{"formula": "ordered In0.4Ga0.2Al0.4N", "sg": "R3m", "xc": "PBE+D3(BJ)", "me* [mₑ]": 0.14}
{"formula": "Al5 In1 Sb6", "sg": "P31m", "xc": "r²SCAN", "remark": "doubtful", "mean electronic dielectric constant ε∞": 10.56, "zero-frequency electronic refractive index (directional average)": 3.250}
{"formula": "Ge1 O6 Si2", "sg": "C222", "case": "+2% biaxial strain parallel to (100)", "xc": "PBEsol", "volume per atom [Å3/atom]": 15}
{"formula": "CaMgB8", "sg": "Pmn21", "xc": "r²SCAN", "remark": "doubtful: the gap is so narrow that the bands may be crossed or inverted", "theoretical Eg [eV]": 0.1}
{"formula": "Ge1 In2 O7 Si1", "sg": "Cm", "xc": "GW (G0W0 from PBE)", "theoretical Eg [eV]": 4.4}
{"formula": "O8 Ti1 V3", "sg": "P2/m", "case": "(001) biaxial strain, ε∥ = +1%, ε⊥ = 0", "xc": "PBEsol", "net spin moment [Bohr magnetons per atom]": 0.2}
{"formula": "MoWO6", "sg": "P4mm", "case": "+1.2% biaxial strain in the (110) plane", "xc": "PBEsol", "remark": "doubtful: the cells may differ in a second way, such as a distortion that only some of them made, so their differences needn't come from the stated change", "theoretical minimum direct band gap [eV]": 0.379}
{"formula": "Mo1 Pt2 Ta1", "sg": "Pmm2", "case": "fixed WMoPt2 cell", "xc": "PBEsol+SOC", "density of electronic states g(E) within roughly 0.2 eV on either side of the Fermi level [states/eV per atom]": 0.465, "mean Fermi velocity ⟨vF⟩ [10⁵ m/s]": 5.040}
{"formula": "Nb1 S5 Ta1", "sg": "P1", "xc": "r²SCAN+D3(BJ)-ATM", "formation energy [eV per atom]": -0.9}
{"formula": "O6 Sc2 Sn1 Sr1", "sg": "R32", "case": "external pressure of 12 GPa", "xc": "PBE", "volume per atom [Å3/atom]": 12}
{"formula": "Cd1 Cs2 I6 Sn1", "sg": "P4/m", "case": "+1.5% biaxial strain parallel to (100)", "xc": "HSE06@PBE", "theoretical Eg [eV]": 1.3}
{"formula": "Bi8Se3S", "sg": "P3m1", "case": "+0.8% uniaxial strain along [0001]", "xc": "PBE", "unit-cell parameter a [Å]": 4.219, "lattice parameter c [Å]": 24.54, "volumetric mass density [g/cm³]": 8.518, "avg. NN distance rNN [Å]": 3.027, "d_min(S–first shell) [Å]": 2.912, "distance from S to its farthest first-shell neighbor [Å]": 3.254}